Calculated properties

hybrid DFT (HSE06) predicts that Co4Al3Ga5 (P-43m) (remark: doubtful: it includes the strain energy of another functional's geometry) has a mixing energy relative to CoAl$_2$ and CoGa$_2$ in the Fm$\bar{3}$m structure of -4.282 meV/atom.